Calculated properties

At the LDA level, beta-diniobium nitride shows an average DOS within approximately ±0.4 eV of the Fermi level of 0.417 states/eV per atom.